Calculated properties

ordered W1.5Mo0.5Ru in Amm2, orthorhombic
functional: revPBE
remark: doubtful: it includes the strain energy of another functional's geometry
energy of mixing from WMo and WRu in the Amm2 structure: 121.6 meV/atom